DFT results

Zr2CuAl2 (C2/m); r2SCAN meta-GGA; E_f: -0.5 eV atom⁻¹
Ti5WGa4 (P4/mmm); r2SCAN meta-GGA; average Bader volume per Ti atom: 11.4 Å3; average Bader volume per W atom: 22.7 Å3; average Bader volume per Ga atom: 19.4 Å3
As1 C1 Hf1 Nb1 (P6_3mc, no. 186); r2SCAN meta-GGA; density of states at the Fermi level: 0.16 per eV per atom
In2 S5 Zn2 (P6_3mc, no. 186); HSE06 hybrid DFT; calculated minimum direct band gap: 0.86 eV; calculated Eg^SOC: 0.84 eV [experimental value: optical gap 2.65 eV (hexagonal, 77 K, from fundamental absorption edge), optical gap 2.5 eV (hexagonal, 300 K, from fundamental absorption edge)]
C12 Rh5 Tb8 (C2/m, no. 12); r2SCAN meta-GGA; modulus of rigidity (G): 62.4 GPa; Young's modulus: 160 GPa; negative ratio of transverse to axial strain: 0.28; theoretical density: 8.71 g cm⁻³; bulk modulus (K): 117 GPa; universal anisotropy factor AU: 0.48
Ni1 Pd2 Se4 (C2/m, no. 12); r2SCAN meta-GGA; E_f: -0.3 eV atom⁻¹
Ba2 Hf1 S5 Zn1 (Cmc2_1, no. 36); HSE06 hybrid DFT; calculated band-gap energy: 1.9 eV
Fe5 Rh1 (Cmmm, no. 65); r2SCAN meta-GGA; average volume per atom: 12 Å^3/atom
Cu5 Ni6 Sn1 (Cmmm, no. 65); r2SCAN meta-GGA; 5p-projected electron count per Sn site in the occupied bands: 3.1; band center ε_5p − EF of occupied Sn states: -4.53 eV
As5 La3 Sc1 (P6_3/mcm, no. 193); r2SCAN meta-GGA; average Bader volume per La atom: 21.6 Å3; average Bader volume per Sc atom: 10.7 Å3; average Bader volume per As atom: 28.2 Å3
K3 Mn1 O9 Re2 (P-3m1, no. 164); r²SCAN+U; volume-specific absorption cross-section σ_abs/V of a small sphere in H₂O (400–700 nm): 2.3 μm²/μm³; volume-specific absorption cross-section σ_abs/V of a small sphere in H₂O (700–1350 nm): 8.0 μm²/μm³
Pd3 Sc1 Zr1 (C2/m, no. 12); r2SCAN meta-GGA; real permittivity ε′ at 633 nm: 2.2; Im(ε) at 633 nm: 14